First-principles data

the reaction CHCHCHCCCHO* + O* → CCHCHCCCHO* + OH* on the Ir(211) surface was studied in RPBE//rev-vdW-DF2 (remark: not checked against measurements), where its ΔE$_{r}$ (each adsorbed species calculated separately) equals 0.35 eV.

gaseous RuCl2(CO) (name: carbonyldichlororuthenium) was studied in PBE0-D3(BJ)//ωB97X-D3(BJ) (remark: not checked against measurements; a ground state's spin is unsure), where its adiabatic ionization energy equals 9.17 eV.

An In atom (bonded to 6 O; 3.08 Å from the defect) at interstitial H (charge +1; as a hydroxyl; nearest metals Ga at 2.5 Å, Zn at 2.5 Å, Zn at 2.5 Å, Zn at 2.6 Å and Ga at 3.0 Å) in amorphous InGaZnO4 was studied in r2SCAN (remark: such values missed their lab check, which had only other elements; a learned potential made the glass), where its C_Q(¹¹⁵In) equals -184 MHz and its η (EFG) equals 0.86.

hcp Ru Σ7 (21$\bar{3}$0)[0001] symmetrical tilt grain boundary with Cr impurity (solute coverage of one atom per 0.61 nm²) was studied in r2SCAN (remark: this method missed its lab check), where its ΔE$_{seg}$ for the most stable segregation site, bulk Ru substitutional reference (negative = attractive) equals -0.44 eV.

Within r2SCAN+rVV10 with HSE06 band edges, a P dopant on an In site in indium(III) antimonide-I (at the chemical-potential limit giving the lowest formation energy, Δμ(P) = -0.3 eV, Δμ(In) = -0.41 eV (elemental references)) (remark: an unsure finite-size correction; a lower state may be missing; not checked against measurements) is found to have a formation energy at the VBM for charge state +2 of 1.56 eV, a formation energy at the VBM for charge state +1 of 1.67 eV and a formation energy with the Fermi level at midgap of 1.85 eV.

interstitial O in amorphous In-Ga oxide (In:Ga = 1:1) (at a site where it rests at charge 0 as a peroxide ion, with O bonded to Ga at 1.92 Å, In at 2.27 Å, and O bonded to Ga at 1.91 Å, Ga at 2.05 Å) was studied in HISS (remark: a learned potential made the glass; not checked against measurements, and a related check on crystals missed; one site in one model), where its (0/2-) CTL below the CBM equals 1.06 eV and its (0/2-) CTL above the VBM equals 2.55 eV.

the gas-phase reaction S(NEtMe)2 → S(NHMe)(NEtMe) + C2H4 was studied in transition-state theory on ωB97M(2)//PBE0-D3(BJ) (remark: not checked against measurements), where its log10 of the first-order rate coefficient at the high-pressure limit, in s⁻¹, at 200 °C equals -18.5, its log10 of the first-order rate coefficient at the high-pressure limit, in s⁻¹, at 300 °C equals -13.0 and its log10 of the first-order rate coefficient at the high-pressure limit, in s⁻¹, at 400 °C equals -9.0.

Within LDA, In-substituted anatase TiO$_{2}$ with 2 In on the Ti sublattice and 1 vacancy on the O sublattice per 12 f.u. (most favorable arrangement found, P1 symmetry, no external stress, a ≤ b in the ideal anatase frame) (remark: the same calculation in PBEsol on the r2SCAN+rVV10 structure missed its lab check) is found to have an aa component of the electronic dielectric tensor of 6.01, an electronic dielectric constant ε$_{∞}$ along b of 5.53 and an optical permittivity ε$_{∞}$ along c of 5.58.